{"formula": "TlGdTe2(0001)", "sg": "#166", "case": "terminated by half a layer of Tl, with Te beneath", "xc": "r2SCAN+rVV10", "moment within spheres of topmost atoms (Gd) [μB]": 7.03}